Calculated properties

1. PtNiGe2 in Pmc21, -2.4% biaxial strain in the (001) plane: DFT-PBE N(E) within ~0.2 eV of EF 0.280 states/eV per atom, ΔE vs. the undeformed cell 9.408 meV/atom, average in-plane stress (tensile positive) -4.025 GPa